Simulation summary

lead tin sulfide (Pb4Sn3S7) in Cm, monoclinic / DFT-LDA / calculated gap between filled and empty levels: 0.015 eV
CoP2O7 in C2, S substituting for O (site 1 of 4), 1 in 21 / r²SCAN / calculated gap between filled and empty levels: 0.000 eV
AlGaNP in P3m1, trigonal / HSE / calculated gap between filled and empty levels: 0.000 eV
SnGe2Si5 in Pm, monoclinic, C at the Ge position (next to 3 Si and 1 Sn), substituted fraction x = 1/8 / GGA-PBEsol / calculated gap between filled and empty levels: 0.000 eV
yttrium scandium indium nitride (Y2Sc3In3N8) in P-4m2, tetragonal, C at the N position (next to 2 In, 2 Sc and 2 Y), substituted fraction x = 1/16 / HSE / calculated gap between filled and empty levels: 0.000 eV
K2H6CoP2O8 in C2/m, monoclinic, S at the O position (2-fold site), substituted fraction x = 1/16 / GGA-PBEsol / calculated gap between filled and empty levels: 0.360 eV
Ti3SiO8 in Cm, neutral Ti vacancy (5-fold site), 36-atom cell / HSE / calculated gap between filled and empty levels: 2.090 eV / net spin moment of the cell: 2 μB / largest spin moment on one atom: 1.495 μB
Na2SVO4F3 in P-1, triclinic / HSE / calculated gap between filled and empty levels: 3.321 eV / largest spin moment on one atom: 1.641 μB
chalcopyrite zinc germanium diarsenide, Sn at the Ge position, substituted fraction x = 1/8 / AM05 / calculated gap between filled and empty levels: 0.128 eV
SnHgAg2STe3 in Cm, monoclinic, Pb at the Sn position, substituted fraction x = 1/4 / r²SCAN / calculated gap between filled and empty levels: 0.066 eV
BaMnPtO6 in P312, neutral Pt-on-Mn antisite, 54-atom cell / r2SCAN+rVV10 / calculated gap between filled and empty levels: 0.098 eV
Ba3Al2Sn3 in P21/m / BLYP / calculated gap between filled and empty levels: 0.000 eV
pilsenite (Bi4Te3), Cd at the Bi position (3-fold site), substituted fraction x = 1/16 / HSE / calculated gap between filled and empty levels: 0.000 eV
magnesium gold fluoride (MgAuF5) in P-1, triclinic, In at the Mg position, substituted fraction x = 1/4 / PBEsol+U / calculated gap between filled and empty levels: 0.294 eV
W2SSe3 in P3m1, neutral W interstitial, 48-atom cell / HSE / calculated gap between filled and empty levels: 0.000 eV
Sr2ZnAsBi in P21/m, monoclinic, neutral Zn on the Bi site, supercell of 30 atoms / r²SCAN (remark: doubtful: the moment doesn't fit the electron count, so bands are partly filled on this k-mesh) / calculated gap between filled and empty levels: 0.000 eV